Calculated properties

Crystal	Space group	Case	Functional	Remark	Result
GeSi₂O₆	C2/c, No. 15	-	AMSET (on r²SCAN's bands)	-	μe in the photodiode 72.0 cm2/V·s; hole mobility in the photodiode 4.7 cm2/V·s
Cd₂Sn₃O₈	C2/m, No. 12	-	AMSET (on r²SCAN's bands)	-	μe in the photodiode 161.8 cm2/V·s; hole mobility in the photodiode 5.4 cm2/V·s
SrSn₃Te₄	Pm, No. 6	-	AMSET (on HSE06's bands)	-	μe in the photodiode 112.5 cm2/V·s; hole mobility in the photodiode 69.4 cm2/V·s
HgMoO₄	C2/c, No. 15	-	AMSET (on r²SCAN's bands)	-	μe in the photodiode 11.5 cm2/V·s; hole mobility in the photodiode 5.3 cm2/V·s
Ca2PbO4	Pbam	-	AMSET (on r²SCAN's bands)	-	μe in the photodiode 83.9 cm2/V·s; hole mobility in the photodiode 6.6 cm2/V·s
pyrite-type GeO₂	-	wavelength: 248, thickness: 2000, diameter: 50, bias: 3, gap: HSE06, bands: semilocal, permittivity: 4.8	AMSET (on r²SCAN's bands)	with an input set by hand	μe in the photodiode 554.2 cm2/V·s; hole mobility in the photodiode 10.8 cm2/V·s
orthorhombic MgGeN2	Pna21	-	AMSET (on r²SCAN's bands)	-	μe in the photodiode 633.5 cm2/V·s; hole mobility in the photodiode 58.7 cm2/V·s
Ba3OTe2	P4/nmm	wavelength: 248, thickness: 2000, diameter: 80, bias: 5, gap: HSE06, bands: semilocal	AMSET (on r²SCAN's bands)	-	μe in the photodiode 21.1 cm2/V·s; hole mobility in the photodiode 9.9 cm2/V·s
TmAgSe₂	P2₁2₁2₁, No. 19	-	AMSET (on r²SCAN's bands)	-	μe in the photodiode 13.3 cm2/V·s; hole mobility in the photodiode 24.2 cm2/V·s
Ir₂S₃	Pbcn, No. 60	wavelength: 940, thickness: 600, diameter: 5, bias: 1.2, gap: G0W0, bands: hse06	AMSET (on HSE06's bands)	-	μe in the photodiode 201.9 cm2/V·s; hole mobility in the photodiode 339.7 cm2/V·s
InGeSe	R3̄m, No. 166	wavelength: 850, thickness: 600, diameter: 5, bias: 1.2, gap: HSE06, bands: hse06, electron mobility: 270	a device simulation on DFT inputs	with an input set by hand	μe in the photodiode 270.0 cm2/V·s
OsSbSe	P21/c	wavelength: 620, thickness: 2500, diameter: 30, bias: 5, gap: HSE06, bands: semilocal	AMSET (on r²SCAN's bands)	-	μe in the photodiode 18.5 cm2/V·s; hole mobility in the photodiode 47.1 cm2/V·s
SrGa₂Se₄	Cccm, No. 66	-	AMSET (on r²SCAN's bands)	-	μe in the photodiode 56.6 cm2/V·s; hole mobility in the photodiode 12.5 cm2/V·s
scheelite-type YVO₄	-	-	AMSET (on r²SCAN's bands)	-	μe in the photodiode 4.8 cm2/V·s; hole mobility in the photodiode 5.6 cm2/V·s
La₂MoO₆	I4₁/acd, No. 142	-	AMSET (on r²SCAN's bands)	-	μe in the photodiode 3.0 cm2/V·s; hole mobility in the photodiode 3.4 cm2/V·s
Na₂Pb(BO₃)₂	R3̄, No. 148	-	AMSET (on r²SCAN's bands)	-	μe in the photodiode 19.1 cm2/V·s; hole mobility in the photodiode 1.0 cm2/V·s
Ag₂WSe₄	I4̄2m, No. 121	-	AMSET (on HSE06's bands)	-	μe in the photodiode 57.0 cm2/V·s; hole mobility in the photodiode 64.1 cm2/V·s
antifluorite K₂Te	-	wavelength: 850, thickness: 1500, diameter: 20, bias: 2, gap: HSE06, bands: hse06	AMSET (on HSE06's bands)	-	μe in the photodiode 32.4 cm2/V·s; hole mobility in the photodiode 0.4 cm2/V·s
RhSnS	P21/c	-	AMSET (on HSE06's bands)	-	μe in the photodiode 24.4 cm2/V·s; hole mobility in the photodiode 310.2 cm2/V·s
Sb2O3	Fd-3m	-	AMSET (on HSE06's bands)	-	μe in the photodiode 47.3 cm2/V·s; hole mobility in the photodiode 4.4 cm2/V·s
Hg₃ZrTe₂Cl₆	P2₁/c, No. 14	-	AMSET (on r²SCAN's bands)	-	μe in the photodiode 3.3 cm2/V·s; hole mobility in the photodiode 0.8 cm2/V·s
CuGa2AsS2	I-4m2	-	AMSET (on r²SCAN's bands)	-	μe in the photodiode 1156.4 cm2/V·s; hole mobility in the photodiode 93.4 cm2/V·s
ZrSnSe₄	P3̄m1, No. 164	wavelength: 780, thickness: 2000, diameter: 20, bias: 3, gap: HSE06, bands: semilocal	AMSET (on r²SCAN's bands)	-	μe in the photodiode 52.5 cm2/V·s; hole mobility in the photodiode 60.5 cm2/V·s
HgIn2O4	Fd-3m	wavelength: 355, thickness: 2000, diameter: 50, bias: 3, gap: HSE06, bands: semilocal, hole mobility: 20	AMSET (on r²SCAN's bands)	with an input set by hand	μe in the photodiode 293.3 cm2/V·s
InTeCl	P2₁/c, No. 14	-	AMSET (on r²SCAN's bands)	-	μe in the photodiode 4.2 cm2/V·s; hole mobility in the photodiode 7.5 cm2/V·s
baddeleyite-type ScOF	-	-	AMSET (on r²SCAN's bands)	-	μe in the photodiode 5.9 cm2/V·s; hole mobility in the photodiode 12.1 cm2/V·s
ZnAlON	Pmc2₁, No. 26	-	AMSET (on r²SCAN's bands)	-	μe in the photodiode 224.7 cm2/V·s; hole mobility in the photodiode 32.2 cm2/V·s
Dy3GaO6	Cmc21	wavelength: 213, thickness: 1200, diameter: 40, bias: 3, gap: G0W0, bands: semilocal	AMSET (on r²SCAN's bands)	-	μe in the photodiode 75.2 cm2/V·s; hole mobility in the photodiode 7.2 cm2/V·s
Ag₂ZnSiTe₄	I4̄, No. 82	wavelength: 630, thickness: 500, diameter: 5, bias: 0, gap: HSE06, bands: semilocal, electron mobility: 700, hole mobility: 80	a device simulation on DFT inputs	with an input set by hand	μe in the photodiode 700.0 cm2/V·s; hole mobility in the photodiode 80.0 cm2/V·s
SrAl₂S₄	Cccm, No. 66	-	AMSET (on r²SCAN's bands)	-	μe in the photodiode 18.5 cm2/V·s; hole mobility in the photodiode 8.8 cm2/V·s
Sn₃MoO₆	C2/c, No. 15	-	AMSET (on r²SCAN's bands)	-	μe in the photodiode 5.3 cm2/V·s; hole mobility in the photodiode 1.6 cm2/V·s
AgHg2AlSe4	I-4	wavelength: 940, thickness: 600, diameter: 5, bias: 1.2, gap: HSE06, bands: hse06	AMSET (on HSE06's bands)	-	μe in the photodiode 398.2 cm2/V·s; hole mobility in the photodiode 20.5 cm2/V·s